Calculated properties

Zr3NbAl2C2 [P3m1] / DFT-PBEsol / incompressibility 144 GPa
CuSnBiTe3 [P21/m], (100) surface plane, 9.0 Å thin film / vdW-DF2 (remark: doubtful: it includes the strain energy of another functional's geometry) / specific surface energy 0.30 J/m²
PtAuAg2 [R-3m] / WC / calculated E_gap 0.00 eV
La6SbAs2Br6 [P-31m] / vdW-DF2 (remark: doubtful: it includes the strain energy of another functional's geometry) / enthalpy of formation -1.89 eV atom⁻¹
HfSb3 [Cmcm] / SCAN (remark: doubtful: it includes the strain energy of another functional's geometry) / enthalpy of formation -0.28 eV atom⁻¹
Cr4GeC2P [P-6m2], point defect As_P, 1 of 4 replaced / MACE-MPA-0 (machine-learned potential) / energy of substitution 0.57 eV
Ba2InO3F [P4/nmm], (100) surface plane, 4.2 Å thin film / sX-LDA / IP 5.39 eV
ordered PbS0.25Se0.25Te0.5 [C2/m] / DFT-PBEsol / polycrystalline shear modulus in the Voigt-Reuss-Hill approximation 28.61 GPa / E_Hill 72.14 GPa / Poisson's ratio (Hill) 0.261 / v_L (polycrystal) 3.273 km/s / transverse wave speed c_T in a polycrystalline solid 1.862 km/s
ScHfBi [P4/nmm] / DFT-PBEsol / D(E) averaged from about 0.4 eV below to about 0.4 eV above E_F 0.841 states/eV per atom
Ca2RuAlO6 [Fm-3m] / MACE-MPA-0 (machine-learned potential) (remark: not the ground state) / incompressibility 166 GPa
Sc3PdSn2 [P4/mmm] / SevenNet-l3i5 (machine-learned potential) / incompressibility 74 GPa
YAgS2 [P2/m] / DFT-r2SCAN / calculated largest gap near E_F 2.211 eV / calculated E_LUMO − E_HOMO 2.211 eV
Ta4CoSi [I422], (100) surface plane, 12.2 Å thin film / DFT-r2SCAN / specific surface energy 3.31 J/m²
CaBi2O4 [C2/m], (001) surface plane, 6.1 Å thin film / vdW-DF3-opt2 (remark: doubtful: it includes the strain energy of another functional's geometry) / specific surface energy 0.34 J/m²
BiInO3 [Pna21], (100) surface, 11.9 Å film / EV93 / IP 5.52 eV
ScPt2Zn [P4/mmm], (110) surface plane, 4.7 Å thin film / vdW-DF / specific surface energy 1.18 J/m²